Simulation summary

| formula | space group | case | theory | result |
|---|---|---|---|---|
| TiSe2 | - | two-dimensional crystal | HSEsol | electron affinity 5.28 eV |
| CaNi2In2 | C2/m, no. 12 | - | r2SCAN | volume per atom 20.0 Å³ per atom |